First-principles data

Within DFT (r2SCAN), CaTa6Ru3(001) surface (space group No. 123) (different surface termination) is found to have a surface formation energy of 1.40 J/m². The (112) surface of AcPdAlSi2 (space group I4mm) was studied in DFT (r2SCAN), where its surface formation energy equals 1.04 J/m².